When a Zn atom (bonded to 4 O; 3.81 Å from the defect) at an O vacancy (charge +2; the missing O was bonded to 3 In; nearest metals In at 2.3 Å, In at 2.5 Å, In at 3.0 Å, In at 3.6 Å and In at 3.7 Å) in amorphous In-Zn-O with In:Zn = 5:1 is calculated with LAK on r²SCAN geometries (remark: such values missed their lab check; a learned potential made the glass; includes a lasting rearrangement of the glass), the ⁶⁷Zn C_Q is -26.3 MHz.
When the band of the skeletal bend at CH bonded to two C and Si (mixed with the skeletal bend at CH bonded to two C; the higher in wavenumber of 2 such; one mode per cell) at the reacting site after the step Si-H* + CoCp2 → Si-C5H5* + CoH(C5H5) on H-terminated Si(100)-(2×1) (one H per dimer atom) (1.2 nm² supercell) is calculated with PBEsol (remark: the product may have lower forms), the vibrational frequency in the harmonic approximation is 814 1/cm.
When an O atom (neighbours In at 2.11 Å (which has 5 O), In at 2.15 Å (6 O), In at 2.23 Å (4 O), In at 2.38 Å (6 O); 1.89 Å from the defect) at an O vacancy (charge 0; the missing O was bonded to 3 In; nearest metals In at 2.1 Å, In at 2.2 Å, In at 2.8 Å, In at 3.6 Å and In at 3.6 Å) in amorphous oxide with a metal composition of In:Ga:Zn = 10:1:1 (1 eV broadening applied, energy calibrant: measured ZnO peak) is calculated with r²SCAN with half a core hole (remark: not checked against measurements; a learned potential made the glass; it may ionize in a larger cell; includes a lasting rearrangement of the glass), the X-ray absorption cross-section σ at O K-edge peak 1 of 2 is 1.17 Mb and the O K-edge XANES peak height (absolute cross section, 2nd of 2 peaks) is 0.86 Mb.
When V_O near the orthorhombic HfO₂(100)/amorphous SiO₂ interface (3.0 Å into the orthorhombic HfO2 from interface 2, at a site bonded to 4 Hf, Fermi level at the VBM of orthorhombic HfO2, against O2 molecules) is calculated with r²SCAN (remark: one site in one model; the defect moves or rebonds away from this site; a nearby site is lower; a lower state of another sort isn't counted; not checked against measurements), the defect formation energy in charge state +2 is 0.13 eV.